DFT results

* Mn2FeCo3Ni6 [Pmm2]: DFT-PBEsol (remark: doubtful: it includes the strain energy of another functional's geometry) ΔHf 0.0 eV per atom
* LaIrGe₃ [I4mm]: DFT-PBE ΔHf -0.7 eV per atom
* Hf2ZrTiO8 [Pmm2]: MACE-MPA-0 (machine-learned potential) ΔHf -3.5 eV per atom
* PbRuO3 [Imma]: DFT-PBE (remark: doubtful: it includes the strain energy of another functional's geometry) ΔHf -1.0 eV per atom
* GeSi₁₁ [P3m1]: rVV10 (remark: doubtful: it includes the strain energy of another functional's geometry) ΔHf 0.0 eV per atom
* CsTl2VF6 [R-3]: PBE+U ΔHf -2.8 eV per atom
* Ge₅Si₇ [P3m1]: optB88-vdW (remark: doubtful: it includes the strain energy of another functional's geometry) ΔHf 0.0 eV per atom
* Co₃RuSi₈ [Cmmm]: DFT-PBE (remark: doubtful: it includes the strain energy of another functional's geometry) ΔHf -0.4 eV per atom
* NdIr₃B₂ [P6/mmm]: MACE-MPA-0 (machine-learned potential) ΔHf -0.6 eV per atom
* In₃GaAl₂Sb₆ [P3m1]: DFT-PBEsol ΔHf -0.1 eV per atom
* InGa₂N₂As [Cm]: r2SCAN+D3(BJ) (remark: doubtful: it includes the strain energy of another functional's geometry) ΔHf -0.3 eV per atom
* In2GaAlSb4 [Cm]: DFT-r2SCAN ΔHf -0.2 eV per atom
* CoPdNiSi₆ [Imm2]: r2SCAN+rVV10 (remark: doubtful: it includes the strain energy of another functional's geometry) ΔHf -0.3 eV per atom
* Ga4Sb3Bi [P-4m2]: rev-vdW-DF2 (remark: doubtful: it includes the strain energy of another functional's geometry) ΔHf -0.1 eV per atom
* Ti₃Mn₃InP [Amm2]: PET-OMat-S (machine-learned potential) ΔHf -0.3 eV per atom
* HfRu₂IrO₈ [Pmmm]: DFT-PBEsol (remark: doubtful: it includes the strain energy of another functional's geometry) ΔHf -1.6 eV per atom